Simulation summary

DFT-r2SCAN gives oxygen substituting for carbon complexed with oxygen substituting for carbon in 4H-SiC (P63mc, No. 186) (4H polytype, charge 0, C1 symmetry, local vibrational mode: the 2nd highest of 2, in a phonon gap) a kinetic energy fraction of the mode localized on a Si neighbor at 1.79 Å from the defect O of 0.04.
DFT-r2SCAN predicts that N on O's site next to N on O's site in monoclinic HfO2 (P21/c) (charge +4, at a 3-fold site of O, C1 symmetry, local vibrational mode: the only one, mainly a stretch of N-N) has a mode kinetic energy fraction on one of the two defect N atoms of 0.50 and a fractional contribution to the mode's kinetic energy from the defect's other nitrogen atom of 0.50.
DFT-r2SCAN gives B on Si's site next to interstitial Li in diamond cubic Si (Fd-3m) (charge 0, C3v symmetry, local vibrational mode: the 2nd highest of 2, 2-fold degenerate) a KE(defect B)/KE(mode) of 0.72, a squared amplitude of the normalized mass-weighted eigenvector on a Si atom 2.14 Å from the defect B, largest of 3 such values of 0.07, a mode KE fraction on one Si at 2.14 Å from defect B (2nd highest of 3 values) of 0.07 and a mode KE fraction on one Si at 2.14 Å from defect B (3rd highest of 3 values) of 0.07.
DFT-r2SCAN gives B on Ga's site next to interstitial H in wurtzite GaN (P63mc) (charge +1, Cs symmetry, local vibrational mode: the 3rd highest of 13) a KE(defect B)/KE(mode) of 0.61, a kinetic energy distribution (KED) fraction for the most strongly contributing of 3 N atoms located 1.52 Å from the defect B of 0.11, a KE(defect H)/KE(mode) of 0.10, a KE(N)/KE(mode) for N at 1.52 Å from defect B (2nd highest ratio of 3 such atoms) of 0.07, a mode kinetic energy fraction on N at 1.52 Å from the defect B atom (3rd highest value among 3 such neighbors) of 0.05 and an angle of the mode eigenvector to the crystallographic c axis at the defect's boron atom of 20 degrees.
DFT-r2SCAN predicts that a vacancy of O next to interstitial H in alpha-Al2O3 (R-3c) (charge -1, C1 symmetry, local vibrational mode: the 2nd highest of 3, a bend or wag of H across its bonds to Al and Al) has a KE(defect H)/KE(mode) of 0.91, a squared amplitude of the normalized mass-weighted eigenvector on an O atom close to the defect of 0.03 and an angle of the mode eigenvector to the crystallographic c axis at the defect's hydrogen atom of 60 degrees.
DFT-r2SCAN gives the boron interstitial in quartz (SiO2) (P3221, No. 154) (charge +3, C2 symmetry, local vibrational mode: the 3rd highest of 4, in a phonon gap) a KE(defect B)/KE(mode) of 0.33, a kinetic energy distribution (KED) fraction for the most strongly contributing of 3 O atoms located 1.51 Å from the defect B of 0.18, a squared amplitude of the normalised mass-weighted eigenvector on one O atom at a distance of 1.52 Å from the defect B of 0.17, a KE(O)/KE(mode) for O at 1.51 Å from defect B (2nd highest ratio of 3 such atoms) of 0.06, a mode kinetic energy fraction on O at 1.51 Å from the defect B atom (3rd highest value among 3 such neighbors) of 0.06 and a squared amplitude of the normalized mass-weighted eigenvector on a Si atom close to the defect of 0.04.
DFT-r2SCAN gives carbon substituting for silicon complexed with carbon substituting for silicon in β-Si3N4 (charge +1, Cs symmetry, local vibrational mode: the 3rd highest of 5, in a phonon gap) a fraction of the mode's kinetic energy on the defect C atom that is farther from its nearest N of 0.19, a squared amplitude of the normalised mass-weighted eigenvector on one N atom at a distance of 1.46 Å from the defect C of 0.14, a squared amplitude of the normalised mass-weighted eigenvector on one N atom at a distance of 1.52 Å from the defect C of 0.14, a squared amplitude of the normalised mass-weighted eigenvector on one N atom at a distance of 1.54 Å from the defect C of 0.13 and a squared amplitude of the normalised mass-weighted eigenvector on one N atom at a distance of 1.55 Å from the defect C of 0.09.